tetragonal Sr4ZnO5 (I4/m) by AM05 (remark: doubtful: it includes the strain energy of another functional's geometry) -> formation energy -2.31 eV per atom
triclinic C36H30Se6 (P-1) by r2SCAN+D3(BJ) -> formation energy 0.04 eV per atom